DFT results

polar o-phase (Pca21) Hf0.5Zr0.5O2 (101) film with 8 layers of metal ions and vacuum on both sides, polar axis c, Hf and Zr in alternate planes, with 2 × (OH⁻ added on the positive face and H⁺ added on the negative face) per 37 Å² cell / one-shot HSE06 on r²SCAN+rVV10 orbitals and geometries (remark: not checked against measurements; includes the effect of the field from its faces' net charge; the bare film is only metastable; it may have no barrier to the lower form; only metastable) / ΔE per surface charge pair added by H2O uptake, vs. the bare slab (negative if favorable) -1.518 eV
polar o-phase (Pca21) ZrO2 (001) film with 12 layers of metal ions and vacuum on both sides, polar axis c, 1×2 cell, with 1 × (O²⁻ added on the positive face and O²⁻ taken off on the negative face) per 53 Å² cell / one-shot HSE06 on r²SCAN+rVV10 orbitals and geometries (remark: not checked against measurements; rough, as the bare film leaves this phase) / energy change relative to the bare film per pair of surface charges added (negative = favorable) 2.482 eV
polar o-phase (Pca21) HfO2 (011) film with 8 layers of metal ions and vacuum on both sides, polar axis c, with 1 × (F⁻ added on the positive face and H⁺ added on the negative face) per 37 Å² cell / PBEsol on r²SCAN+rVV10 geometries (remark: not checked against measurements; the bare film is only metastable) / ΔE per surface charge pair added by HF uptake, vs. the bare slab (negative if favorable) -3.368 eV